beta-Mg3As2: theory against experiment

### Lattice constant c
| source | value | notes |
|---|---|---|
| experiment | 6.738 Å | La2O3 type |
| PBEsol | 6.683 Å | calculated |
| PBE | 6.759 Å | calculated |
| r2SCAN | 6.727 Å | calculated |

### Lattice constant a
| source | value | notes |
|---|---|---|
| experiment | 4.264 Å | La2O3 type |
| experiment | 4.26 Å | hexagonal high-temperature modification |
| r2SCAN | 4.256 Å | calculated |
| PBE | 4.296 Å | calculated |
| PBEsol | 4.261 Å | calculated |